wurtzite GaN, interstitial Co atom (Co_i), charge +2, spin 3/2, about C3v symmetry, nucleus: Ga with 4 N at 1.93 to 2.00 Å, 4.04 Å from the atom with the most spin, mean of 3 alike by PBEsol on HSE06 geometries => nuclear quadrupole coupling constant (NQCC) of gallium-69 15.0 MHz, spin-up minus spin-down electron count in the atom's Voronoi cell 0.007 electrons
β-Ga2O3 (C2/m), C on O's site next to N on O's site, charge 0, spin 1/2, on the O site with 3 Ga at a mean 1.87 Å and the O site with 3 Ga at a mean 1.87 Å, about Cs symmetry, nucleus: Ga with 3 O at 1.83 to 1.86 Å and 1 C at 2.05 Å, 2.05 Å from the atom with the most spin, mean of 2 alike by hybrid DFT (HSE06) (remark: this charge is never the stable one) => nuclear quadrupole coupling constant (NQCC) of gallium-69 -23.2 MHz, asymmetry parameter η 0.59, spin-up minus spin-down electron count in the atom's Voronoi cell 0.076 electrons, N_s↑ − N_s↓ in the atom's PAW sphere 0.023 electrons, p-orbital spin population in the atom's PAW sphere 0.048 electrons, d-projected spin magnetization within the atom's PAW sphere 0.013 electrons